Simulation summary

We ran r2SCAN on ZnV2Te2O10 [P-1] and found that its V quadrupolar coupling constant C_Q (absolute value) is 6.12 MHz, its highest-frequency V NQR line is 1.27 MHz, its main component V_zz of the EFG tensor at Te is -47.6 ×10²¹ V/m² and its Te-site field-gradient asymmetry parameter is 0.28.

When SrAl2H8 [C2/m] is calculated with r2SCAN, the Al quadrupolar coupling constant C_Q (absolute value) is 2.42 MHz and the highest-frequency Al NQR line is 0.708 MHz.

We ran r2SCAN on the Y-Co-Ru compound Y₄CoRu [C2/c, #15] and found that its Ru quadrupolar coupling constant C_Q (absolute value) is 54.5 MHz and its highest-frequency Ru NQR line is 16.3 MHz.

When Co₄BaSb₂O₁₂ [I4/m, #87] is calculated with r2SCAN+U, the Co quadrupolar coupling constant C_Q (absolute value) is 21.8 MHz, the highest-frequency Co NQR line is 4.25 MHz, the main component V_zz of the EFG tensor at Sb is -5.30 ×10²¹ V/m², the Sb-site field-gradient asymmetry parameter is 0.96, the Sb quadrupolar coupling constant C_Q (absolute value) is 69.6 MHz and the highest-frequency Sb NQR line is 18.5 MHz.

When BaCoP₂O₈ [R3̄, #148] is calculated with r2SCAN+U, the Co quadrupolar coupling constant C_Q (absolute value) is 124 MHz, the highest-frequency Co NQR line is 26.5 MHz, the main component V_zz of the EFG tensor at P is -1.43 ×10²¹ V/m² and the P-site field-gradient asymmetry parameter is 0.00.

We ran r2SCAN on the Mg-Co-Ga compound MgCo₂Ga₂ [P4/m, #83] and found that its Ga quadrupolar coupling constant C_Q (absolute value) is 14.1 MHz and its highest-frequency Ga NQR line is 7.27 MHz.

When Rb2Cu2ZrTe4 [C222] is calculated with r2SCAN+rVV10, the Zr quadrupolar coupling constant C_Q (absolute value) is 12.6 MHz, the highest-frequency Zr NQR line is 3.78 MHz, the main component V_zz of the EFG tensor at Te is 16.8 ×10²¹ V/m² and the Te-site field-gradient asymmetry parameter is 0.75.

When the Ni-Cu-Au compound Ni₂Cu₆Au [R3̄m, #166] is calculated with r2SCAN, the Cu quadrupolar coupling constant C_Q (absolute value) is 9.36 MHz and the highest-frequency Cu NQR line is 4.70 MHz.

When the Y-Mg-In-Al compound YMgInAl [Pmmm, #47] is calculated with r2SCAN, the Al quadrupolar coupling constant C_Q (absolute value) is 8.36 MHz and the highest-frequency Al NQR line is 2.27 MHz.

We ran r2SCAN on Cu2GeSe4 [I-42m] and found that its Ge quadrupolar coupling constant C_Q (absolute value) is 0.424 MHz, its highest-frequency Ge NQR line is 0.071 MHz, its main component V_zz of the EFG tensor at Se is 24.7 ×10²¹ V/m² and its Se-site field-gradient asymmetry parameter is 0.20.

When the Ca-La-Mg compound CaLa₂Mg₆ [P6/mmm, #191] is calculated with r2SCAN, the La quadrupolar coupling constant C_Q (absolute value) is 87.4 MHz, the highest-frequency La NQR line is 18.7 MHz, the main component V_zz of the EFG tensor at Mg is 1.08 ×10²¹ V/m², the Mg-site field-gradient asymmetry parameter is 0.58, the Mg quadrupolar coupling constant C_Q (absolute value) is 5.19 MHz and the highest-frequency Mg NQR line is 1.47 MHz.

When ordered Ba₀.₅Ca₀.₅TcO₄ [P3̄m1, #164] is calculated with r2SCAN, the Ca quadrupolar coupling constant C_Q (absolute value) is 2.87 MHz, the highest-frequency Ca NQR line is 0.615 MHz, the main component V_zz of the EFG tensor at Tc is -11.5 ×10²¹ V/m², the Tc-site field-gradient asymmetry parameter is 0.50, the Tc quadrupolar coupling constant C_Q (absolute value) is 35.8 MHz and the highest-frequency Tc NQR line is 5.84 MHz.

When PdBiSb [P213] is calculated with r2SCAN, the Bi quadrupolar coupling constant C_Q (absolute value) is 128 MHz, the highest-frequency Bi NQR line is 21.4 MHz, the main component V_zz of the EFG tensor at Sb is 2.97 ×10²¹ V/m², the Sb-site field-gradient asymmetry parameter is 0.00, the Sb quadrupolar coupling constant C_Q (absolute value) is 39.0 MHz and the highest-frequency Sb NQR line is 11.7 MHz.

When the Ca-Ag-Zn compound Ca₂Ag₅Zn₄ [Immm, #71] is calculated with r2SCAN, the Zn quadrupolar coupling constant C_Q (absolute value) is 12.0 MHz and the highest-frequency Zn NQR line is 3.59 MHz.

When the Ca-Zn-Ga compound CaZn₂Ga₆ [P4/mmm, #123] is calculated with r2SCAN, the Zn quadrupolar coupling constant C_Q (absolute value) is 9.62 MHz and the highest-frequency Zn NQR line is 2.89 MHz.

We ran r2SCAN on the Hf-Ta-Ru compound HfTa₂Ru [Immm, #71] and found that its Ta quadrupolar coupling constant C_Q (absolute value) is 729 MHz, its highest-frequency Ta NQR line is 155 MHz, its main component V_zz of the EFG tensor at Ru is 5.30 ×10²¹ V/m², its Ru-site field-gradient asymmetry parameter is 0.95, its Ru quadrupolar coupling constant C_Q (absolute value) is 59.0 MHz and its highest-frequency Ru NQR line is 15.7 MHz.

We ran r2SCAN+U on the strontium magnesium cobalt oxide SrMg₃₀CoO₃₂ [P4/mmm, #123] and found that its Co quadrupolar coupling constant C_Q (absolute value) is 106 MHz and its highest-frequency Co NQR line is 21.6 MHz.

We ran r2SCAN on CaZrO3 [I4/mcm] and found that its Zr quadrupolar coupling constant C_Q (absolute value) is 9.79 MHz and its highest-frequency Zr NQR line is 2.94 MHz.

We ran r2SCAN+rVV10 on the lutetium tantalum chloride LuTa₆Cl₁₈ [R3̄, #148] and found that its Ta quadrupolar coupling constant C_Q (absolute value) is 1171 MHz and its highest-frequency Ta NQR line is 251 MHz.

When the cesium gallium chromium oxide CsGaCr₂O₈ [P3̄m1, #164] is calculated with r2SCAN, the Ga quadrupolar coupling constant C_Q (absolute value) is 1.15 MHz, the highest-frequency Ga NQR line is 0.576 MHz, the main component V_zz of the EFG tensor at Cr is 0.029 ×10²¹ V/m², the Cr-site field-gradient asymmetry parameter is 0.00, the Cr quadrupolar coupling constant C_Q (absolute value) is 0.106 MHz and the highest-frequency Cr NQR line is 0.053 MHz.

We ran r2SCAN+rVV10 on the bismuth nickel telluride BiNi₂Te₂ [R3̄m, #166] and found that its Ni quadrupolar coupling constant C_Q (absolute value) is 2.15 MHz, its highest-frequency Ni NQR line is 1.07 MHz, its main component V_zz of the EFG tensor at Te is -2.21 ×10²¹ V/m² and its Te-site field-gradient asymmetry parameter is 0.00.

We ran r2SCAN on the vanadium hydride VH₂ [I4/mmm, #139] and found that its H quadrupolar coupling constant C_Q (absolute value) is 0.0028 MHz and its highest-frequency H NQR line is 0.0021 MHz.

We ran r2SCAN on the Mg-Pd-Zn compound Mg₆PdZn [I4/mmm, #139] and found that its Zn quadrupolar coupling constant C_Q (absolute value) is 3.52 MHz and its highest-frequency Zn NQR line is 1.06 MHz.

We ran r2SCAN on the Ti-Mn-Fe compound Ti₂Mn₃Fe [R3̄m, #166] and found that its Mn quadrupolar coupling constant C_Q (absolute value) is 25.7 MHz, its highest-frequency Mn NQR line is 7.67 MHz, its main component V_zz of the EFG tensor at Fe is -4.27 ×10²¹ V/m² and its Fe-site field-gradient asymmetry parameter is 0.00.